DFT results

crystal	symmetry	functional	mean distance from the Cl site to its 4 nearest neighbours [Å]
Cl1 P1 Pd2 Sb2	P2_1	r2SCAN meta-GGA	2.743